At the GGA-PBEsol level, a substitutional Ti impurity at the Zr site (Ti(Zr)) in Rb2Ag2ZrS2Se2 in C2 (1/4 substitution) shows a substitution energy of 0.34 eV.